ordered Ge$_{0.75}$Si$_{0.25}$O$_{2}$ (C2, monoclinic) by PBE => atomic volume 15.6 Å^3/atom
brunogeierite (Fe$_{2}$GeO$_{4}$) by PBEsol => total magnetic moment per atom 1.14 μB/atom
Hg$_{3}$Te$_{2}$S (P-3m1, trigonal) by LDA => computed electronic band gap 0.00 eV
rutile (TiO$_{2}$), +1.5% biaxial strain in the (100) plane by r2SCAN => energy difference ΔE with respect to the unstrained lattice 5.066 meV per atom, mean in-plane stress σ$_{∥}$ (positive = tensile) 5.234 GPa
Li$_{2}$PdO$_{2}$ (Immm, orthorhombic), -0.75% uniaxial strain along [010] by PBEsol (remark: without LO-TO splitting) => highest optical phonon frequency at Γ 635 cm^-1
Rb$_{4}$Si$_{2}$GeCS$_{2}$ (Cm, monoclinic), +0.8% uniaxial strain along [100] by PBEsol+D3(BJ) => atomic volume 25.7 Å^3/atom
CsInO$_{2}$ (P6$_{3}$/mmc, hexagonal), at 8 GPa by PBEsol => directionally averaged hole effective mass (harmonic mean) 0.904 mₑ
TiNbCoAl$_{5}$ (P4/mmm, tetragonal) by SevenNet-l3i5 (machine-learned potential) => E$_{f}$ -0.34 eV/atom
Ga3AlO6 (Cm), +2% uniaxial strain along [010] by PBEsol => effective mass of electrons 0.27 mₑ
scheelite HfGeO$_{4}$, at 5 GPa by r2SCAN (remark: doubtful) => directionally averaged hole effective mass (harmonic mean) 1.415 mₑ
ordered Ge$_{1.5}$Si$_{1.5}$N$_{4}$ (Pm, monoclinic), -0.75% biaxial strain in the (001) plane by LDA => effective mass of electrons 0.46 mₑ
h-MgO (P6$_{3}$/mmc, hexagonal), at 8 GPa by rigid-ion Morse (force field) => lowest zone-centre optic mode frequency (negative when imaginary) 262.2 cm^-1
AuO$_{2}$ (Cmcm, orthorhombic) by LDA => DOS within ~0.2 eV of E$_{F}$ 0.761 states/eV per atom
Nb$_{2}$Mo$_{2}$O$_{11}$ (R-3m, rhombohedral) by SevenNet-l3i5+D3(BJ) (machine-learned potential) => second-order elastic constant C$_{44}$ 18.25 GPa, Poisson's ratio (Voigt–Reuss–Hill average) 0.273
ordered Cd$_{0.5}$Hg$_{0.5}$S (P-4m2, tetragonal), -0.75% biaxial strain in the (001) plane by PBEsol => strain perpendicular to the (001) plane 1.107 %
FePtNi6 (P4/mmm), +4.5% biaxial strain in the (001) plane by PBEsol => a-axis lattice constant 3.710 Å, c-axis lattice parameter 6.656 Å, volumetric mass density 10.93 g cm⁻³, mean nearest-neighbor separation 2.466 Å, d$_{min}$(Pt–first shell) 2.546 Å, d$_{max}$ from Pt to its first coordination shell 2.623 Å